Computed values

Compound  Symmetry  Method  Bulk modulus [GPa]
trigonal RuAlInO₆  P3̄1c, No. 163  r²SCAN  182
Ho4Rh7Ge6  Im-3m  r²SCAN  150